Simulation summary

Calculations on Zr_{W} (next to 2 Mo, 1 Nb and 5 W) in NbW4Mo (space group C2/m) (on 1 of 24 sublattice sites) with MACE-MPA-0 (machine-learned potential) yield a substitutional energy of 0.3 eV.
With vdW-DF3-opt2, we obtain for Sn_{Te} in stannite Cu2HgSiTe4 (space group I-42m) (on 1 of 16 sublattice sites) (remark: doubtful: it includes the strain energy of another functional's geometry) a substitutional energy of 1.1 eV.
With PET-OMat-S (machine-learned potential), we obtain for Li_{Pd} (site 2 of 2) in Ti3Pd4Ag (space group Pmma) (on 1 of 16 sublattice sites) a substitutional energy of 1.1 eV.
Calculations on As_{Si} in Sr3Pd7Si2 (space group C2/m) (on 1 of 6 sublattice sites) with HSE (remark: doubtful: it includes the strain energy of another functional's geometry) yield a substitutional energy of 0.5 eV.
With r²SCAN, we obtain for Bi_{Sb} in Ba3MnSb2O9 (space group P-3m1) (on 1 of 4 sublattice sites) (remark: doubtful) a substitutional energy of 1.4 eV.
Calculations on Cl substituting for O (site 6 of 8) in Hf2WTiO8 (space group Pm) (1 in 16) with BEEF-vdW (remark: doubtful: it includes the strain energy of another functional's geometry) yield a substitutional energy of 3.1 eV.
Calculations on Au_{Rh} in L12 VRh3 (on 1 of 24 sublattice sites) with optB88-vdW (remark: doubtful: it includes the strain energy of another functional's geometry) yield a substitutional energy of 0.8 eV.
With GGA-PBEsol, we obtain for Hf_{V} in trizinc divanadate (space group Cmce) (on 1 of 4 sublattice sites) a substitutional energy of 0.2 eV.
Calculations on As_{Ge} in ordered Ge0.2Si0.8 (space group I4_1/a) (on 1 of 8 sublattice sites) with r²SCAN yield a substitutional energy of 0.5 eV.
Calculations on Cl_{Se} (site 2 of 3) in Cd2Zn4S3Se3 (space group Pm) (on 1 of 6 sublattice sites) with r²SCAN+D3(BJ) yield a substitutional energy of 0.9 eV.
Calculations on N_{Se} (next to 1 Ga and 3 Ni) in Ni5GaSe8 (space group I-4m2) (on 1 of 16 sublattice sites) with optB88-vdW (remark: doubtful: it includes the strain energy of another functional's geometry) yield a substitutional energy of 1.7 eV.
Calculations on S_{O} (site 2 of 2) in scandium orthoaluminate perovskite (on 1 of 24 sublattice sites) with PBEsol+D3(BJ)-ATM yield a substitutional energy of 5.3 eV.
Calculations on Ag substituting for Au in KAuC2 (space group P4/mmm) (1 in 8) with r²SCAN+SOC yield a substitutional energy of 0.8 eV.
With optB88-vdW, we obtain for Re substituting for Sr in tetragonal SrTiO3 (space group I4/mcm) (1 in 8) (remark: doubtful: it includes the strain energy of another functional's geometry) a substitutional energy of 11.0 eV.
With TM, we obtain for Sn substituting for In in Nb2Ir2In (space group P4/mbm) (1 in 6) (remark: doubtful: it includes the strain energy of another functional's geometry) a substitutional energy of -0.1 eV.
With r²SCAN+SOC, we obtain for Ta_{Zr} in ordered Hf0.25Zr0.5Ti0.25Si2 (space group Amm2) (on 1 of 8 sublattice sites) (remark: doubtful: it includes the strain energy of another functional's geometry) a substitutional energy of 1.3 eV.
Calculations on Si_{Ga} in ordered In0.2Ga0.8Sb (space group I-4) (on 1 of 12 sublattice sites) with LDA (remark: doubtful: it includes the strain energy of another functional's geometry) yield a substitutional energy of 1.3 eV.
With PET-OMat-S+D3(BJ) (machine-learned potential), we obtain for Sn_{In} in indium(III) phosphate (space group I4_1/amd) (on 1 of 6 sublattice sites) a substitutional energy of 1.2 eV.
Calculations on Na_{Mo} (site 2 of 2) in α-nickel(II) molybdate (space group C2/m) (on 1 of 4 sublattice sites) with r²SCAN+rVV10 (remark: doubtful: it includes the strain energy of another functional's geometry) yield a substitutional energy of 8.7 eV.
Calculations on Zr substituting for Hf in HfCuSn (space group P4/nmm) (1 in 8) with r²SCAN (remark: doubtful: it includes the strain energy of another functional's geometry) yield a substitutional energy of -0.4 eV.
Calculations on Ti_{Zr} in ordered Hf0.5Zr0.5As0.5P0.5 (space group P6_3mc) (on 1 of 8 sublattice sites) with r²SCAN yield a substitutional energy of 0.7 eV.
With r²SCAN, we obtain for In_{Pb} in beta-LiPb (on 1 of 16 sublattice sites) a substitutional energy of 0.0 eV.
Calculations on Al_{In} in SrIr2In2 (space group I4/mmm) (on 1 of 10 sublattice sites) with r²SCAN yield a substitutional energy of -0.6 eV.
Calculations on Co substituting for Ir in BaIrNiCu (space group R3m) (1 in 8) with r²SCAN+rVV10 yield a substitutional energy of 0.7 eV.